(11-20) Sn2InTe3 surface in P-3m1, t_film = 4.4 Å by LDA → density of states within about 0.2 eV of the Fermi energy 0.403 states/eV per atom
AlPtIr2Mo12 in Pmm2, neutral Ir-on-Mo antisite (Ir_Mo) (next to 3 Ir, 10 Mo and 1 Pt), 32-atom supercell by r²SCAN → density of states within about 0.4 eV of the Fermi energy 0.799 states/eV per atom